First-principles data

α-quartz SiO2(0001) with initially 9.7 Q2 silanols (OH groups) per nm², after 4.2 HF per nm² have adsorbed, periodic surface cell, 1.44 nm² in area by RPBE//r2SCAN+rVV10 (remark: a rebuilt layer, which a real surface needn't reach) → shift of the vacuum level from the unmodified surface (against the potential deep in the slab) -0.47 eV
a single Mo adatom on monolayer MoTe2 by r2SCAN+rVV10 (remark: this method missed its lab check on metal adatoms; functionals disagree on its spin; one such structure, met by chance) → adsorption energy from the free atom, once it has entered or rearranged the surface -3.242 eV
elementary step SiCl(ads) + H(ads) → HCl(ads) + Si(ads) on Co(0001) by optB88-vdW//rev-vdW-DF2 (remark: not checked against measurements) → reaction energy (each species adsorbed separately) 1.69 eV
gas-phase reaction In(NMe2)2(OiPr) → In(NMe2)2 + OiPr by a collision-limit estimate on ωB97M-V//PBE0-D3(BJ) (remark: not checked against measurements) → log10 of an upper bound on the high-pressure rate constant in s⁻¹ (200 °C) -14.5, log10 of an upper bound on the high-pressure rate constant in s⁻¹ (300 °C) -8.5, log10 of an upper bound on the high-pressure rate constant in s⁻¹ (400 °C) -4.2
dissociation step *CCHCHCCO → *CCHCHC + *CO on the (211) facet of Rh by optB88-vdW//rev-vdW-DF2 (remark: the same calculation in rev-vdW-DF2 missed its lab check) → activation barrier from the adsorbed reactant 0.62 eV
amorphous LaAlO3 network, reaction La-O + H2O → La-OH + H-O of one molecule with one La-O bond, at one 2.48 Å bond picked as typical, with the attacked La bonded to 8 O, and the leaving O to 4 La at angles of 94°, 98° and 147° to the bond, in the product by r2SCAN+rVV10 (remark: a learned potential made the glass; other bonds change too; the attacked bond doesn't fully break) → distance from the attacked La to the leaving O 2.64 Å, distance from the attacked La to the molecule's O 2.53 Å, distance from the molecule's O to the transferred H 3.49 Å, distance from the leaving O to the transferred H 0.98 Å
bare amorphous InGaZnO4, surface Zn atom (bonded to 3 O, and to N of the adsorbate; 1.6 Å below the adsorbate-free surface's top heavy atom) beside intact adsorbed pyridine, coverage 0.86 per nm² by r2SCAN+rVV10 (remark: one small patch, and a learned potential made the glass) → shortest bond length Zn-O 1.92 Å, longest bond length Zn-O 2.06 Å, bond length Zn-N (to the adsorbate) 2.02 Å
H-terminated Si(100)-(2×1), one H per surface dimer atom, reaction RuO4 → RuO3* + O* (with further changes of bonds, opening one of the surface's Si-Si bonds, with one of its O inserted into a bond of the surface), 1.18 nm² supercell, gas pressure 10 Pa by transition-state theory on rev-vdW-DF2//r2SCAN+rVV10 (remark: this method missed its lab check on sticking probabilities; a higher saddle may lie on the way; a lower, reacted state exists; a spin crossing wasn't calculated; a structure isn't fully relaxed; an unconfirmed saddle; other bonds change too; the path was followed in a higher electronic state; with estimated vibrations) → log10 of the reverse rate constant in s⁻¹ (250 °C) 11.3, log10 of the reaction probability per collision (250 °C) 0.0
the gas-phase dissociative electron attachment e⁻ + TeH(tBu) → Te(tBu) + H⁻ by r2SCAN-D4//ωB97X-D3(BJ) (remark: not checked against measurements) → thermochemical threshold energy at 0 K 2.01 eV
bare MgO(100) surface, surface O atom (bonded to 4 Mg, and to Zr of the adsorbate; 0.4 Å above the adsorbate-free surface's top heavy atom) beside intact adsorbed Zr(NEtMe)4, surface coverage 0.71 nm⁻² by r2SCAN ΔSCF on r2SCAN+rVV10 geometries (remark: its lab check passed, but had no case like this) → core-level O 1s binding energy (from the vacuum level of the adsorbate-free surface, calibrated to one measured line) 533.98 eV, core-level O 1s binding-energy shift (relative to the substrate's own line) 0.11 eV, initial-state part of the O 1s shift (relative to the substrate's own line) 0.76 eV, final-state (screening) part of the O 1s shift (relative to the substrate's own line) -0.65 eV
alpha-Al2O3, missing aluminum atom paired with substitutional silicon on the aluminum site (VAl–SiAl), charge 0, spin 1, about C1 symmetry, nucleus: Al with 6 O at 1.82 to 1.99 Å, 1.94 Å from the atom with the most spin by PBEsol on HSE06 geometries → quadrupole coupling eQVzz/h of ²⁷Al 3.58 MHz, net spin on the atom (in its Voronoi cell) -0.003 electrons
gas-phase dissociation La(OMe)3⁻ → La(OMe)2⁻ + OCH3 by ωB97M-V//ωB97X-D3(BJ) (remark: not checked against measurements) → dissociation energy at 0 K 4.33 eV